Within PBEsol on HSE06 geometries, interstitial Ir in diamond cubic Si (Fd-3m) (charge 0, spin 1/2, about Cs symmetry, nucleus: Si with 1 Ir at 2.33 Å and 4 Si at 2.33 to 2.60 Å, with the most spin) is found to have a spin density integrated over the atom's Voronoi cell of 0.130 electrons. An O substitutional on C paired with a H interstitial defect in 4H-CSi (4H polytype, charge 0, spin 1/2, on the quasi-cubic site of C, about C1 symmetry, nucleus: Si with 1 H at 1.55 Å and 3 C at 1.86 to 1.90 Å, 3.29 Å from the atom with the most spin) was studied in PBEsol on HSE06 geometries (remark: this charge is never the stable one), where its spin density integrated over the atom's Voronoi cell equals 0.096 electrons. Within HSE06, La on Hf's site in monoclinic HfO2 (P21/c) (charge 0, spin 1/2, about C1 symmetry, nucleus: La with 7 O at 2.24 to 2.44 Å, part of the defect, 2.36 Å from the atom with the most spin) is found to have a spin density integrated over the atom's Voronoi cell of 0.024 electrons, a PAW-sphere s spin population of the atom of 0.003 electrons, a spin-up minus spin-down p occupation in the atom's PAW sphere of 0.016 electrons, a d-projected spin magnetization within the atom's PAW sphere of 0.003 electrons and a N$_{f}$↑ − N$_{f}$↓ in the atom's PAW sphere of 0.003 electrons. Mg on Si's site next to a vacancy of N in β-Si3N4 (P63/m) (charge 0, spin 1/2, on the N site with 3 Si at a mean 1.73 Å, about Cs symmetry, nucleus: Si with 3 N at 1.69 Å, with the most spin) was studied in HSE06 (remark: this charge is never the stable one), where its spin density integrated over the atom's Voronoi cell equals 0.264 electrons, its PAW-sphere s spin population of the atom equals 0.017 electrons, its spin-up minus spin-down p occupation in the atom's PAW sphere equals 0.053 electrons and its d-projected spin magnetization within the atom's PAW sphere equals 0.015 electrons.